Crystal; Symmetry; Method; Remark; Result
ordered Mg0.75Zn0.25O; Cm; r²SCAN; -; "rms displacement along one axis (O, 0 K) 5.4 pm; rms displacement along one axis (O, 300 K) 7.8 pm; rms displacement along one axis (Mg, 0 K) 4.9 pm; rms displacement along one axis (Mg, 300 K) 7.7 pm; rms displacement along one axis (Zn, 0 K) 4.2 pm; rms displacement along one axis (Zn, 300 K) 8.1 pm"
monoclinic CoAs2; -; r²SCAN; By 300 K the gap moves by over half of itself, which is too much for a theory of second order; "rms displacement along one axis (Co, 0 K) 3.5 pm; rms displacement along one axis (Co, 300 K) 5.7 pm; rms displacement along one axis (As, 0 K) 3.6 pm; rms displacement along one axis (As, 300 K) 6.3 pm"
MgGaAlTe3Se; P1; r²SCAN; -; "rms displacement along one axis (Mg, 0 K) 6.2 pm; rms displacement along one axis (Mg, 300 K) 13.0 pm; rms displacement along one axis (Al, 0 K) 5.5 pm; rms displacement along one axis (Al, 300 K) 11.6 pm; rms displacement along one axis (Ga, 0 K) 4.6 pm; rms displacement along one axis (Ga, 300 K) 11.3 pm"
Ba2ZnSbP; P2_1/m; r²SCAN; -; "rms displacement along one axis (P, 0 K) 5.5 pm; rms displacement along one axis (P, 300 K) 11.3 pm; rms displacement along one axis (Zn, 0 K) 5.0 pm; rms displacement along one axis (Zn, 300 K) 12.0 pm; rms displacement along one axis (Sb, 0 K) 4.2 pm; rms displacement along one axis (Sb, 300 K) 11.3 pm"
alpha-cristobalite SiO2; P4_12_12; r²SCAN; -; "rms displacement along one axis (O, 0 K) 6.3 pm; rms displacement along one axis (O, 300 K) 12.8 pm; rms displacement along one axis (Si, 0 K) 4.4 pm; rms displacement along one axis (Si, 300 K) 9.0 pm"
RaGaSiH; P3m1; r²SCAN; -; "rms displacement along one axis (H, 0 K) 13.3 pm; rms displacement along one axis (H, 300 K) 15.2 pm; rms displacement along one axis (Si, 0 K) 5.4 pm; rms displacement along one axis (Si, 300 K) 9.5 pm; rms displacement along one axis (Ga, 0 K) 4.4 pm; rms displacement along one axis (Ga, 300 K) 9.2 pm"
InAl3Sb4; P-43m; r²SCAN; -; "rms displacement along one axis (Al, 0 K) 5.4 pm; rms displacement along one axis (Al, 300 K) 10.7 pm; rms displacement along one axis (In, 0 K) 4.2 pm; rms displacement along one axis (In, 300 K) 11.2 pm; rms displacement along one axis (Sb, 0 K) 4.0 pm; rms displacement along one axis (Sb, 300 K) 10.1 pm"
Ag2HgGeTeS3; Cm; r²SCAN; -; "rms displacement along one axis (S, 0 K) 5.5 pm; rms displacement along one axis (S, 300 K) 13.9 pm; rms displacement along one axis (Ge, 0 K) 4.3 pm; rms displacement along one axis (Ge, 300 K) 11.2 pm; rms displacement along one axis (Ag, 0 K) 5.7 pm; rms displacement along one axis (Ag, 300 K) 20.1 pm"
tungstenite (WS2); P6_3/mmc; r²SCAN; -; "rms displacement along one axis (S, 0 K) 4.3 pm; rms displacement along one axis (S, 300 K) 7.1 pm; rms displacement along one axis (W, 0 K) 2.7 pm; rms displacement along one axis (W, 300 K) 6.0 pm"
Ba2MgB2S6; C2/m; r²SCAN; -; "rms displacement along one axis (B, 0 K) 6.1 pm; rms displacement along one axis (B, 300 K) 9.9 pm; rms displacement along one axis (Mg, 0 K) 6.8 pm; rms displacement along one axis (Mg, 300 K) 13.5 pm; rms displacement along one axis (S, 0 K) 5.7 pm; rms displacement along one axis (S, 300 K) 11.5 pm"
SrTaSbO6; P-31c; r²SCAN; -; "rms displacement along one axis (Ta, 0 K) 3.1 pm; rms displacement along one axis (Ta, 300 K) 8.4 pm"
HfGeO4; I41/a; r²SCAN; -; "rms displacement along one axis (O, 0 K) 5.1 pm; rms displacement along one axis (O, 300 K) 6.8 pm; rms displacement along one axis (Ge, 0 K) 3.3 pm; rms displacement along one axis (Ge, 300 K) 5.4 pm; rms displacement along one axis (Hf, 0 K) 2.6 pm; rms displacement along one axis (Hf, 300 K) 5.1 pm"
ordered BaZr0.5Ti0.5O3; Fm-3m; r²SCAN; -; "rms displacement along one axis (O, 0 K) 5.9 pm; rms displacement along one axis (O, 300 K) 8.2 pm; rms displacement along one axis (Ti, 0 K) 3.8 pm; rms displacement along one axis (Ti, 300 K) 6.0 pm; rms displacement along one axis (Zr, 0 K) 3.2 pm; rms displacement along one axis (Zr, 300 K) 5.5 pm"
ordered Sn0.75Ge0.25Te; R3m; r²SCAN; -; "rms displacement along one axis (Ge, 0 K) 5.2 pm; rms displacement along one axis (Ge, 300 K) 14.0 pm; rms displacement along one axis (Sn, 0 K) 4.6 pm; rms displacement along one axis (Sn, 300 K) 12.7 pm; rms displacement along one axis (Te, 0 K) 4.2 pm; rms displacement along one axis (Te, 300 K) 11.6 pm"
La3CuSnSe7; P63; r²SCAN; -; "rms displacement along one axis (La, 0 K) 3.8 pm; rms displacement along one axis (La, 300 K) 9.5 pm"
CaIrO3-type MgGeO3; -; r²SCAN; -; "rms displacement along one axis (O, 0 K) 5.0 pm; rms displacement along one axis (O, 300 K) 6.7 pm; rms displacement along one axis (Mg, 0 K) 6.1 pm; rms displacement along one axis (Mg, 300 K) 11.8 pm; rms displacement along one axis (Ge, 0 K) 3.3 pm; rms displacement along one axis (Ge, 300 K) 5.7 pm"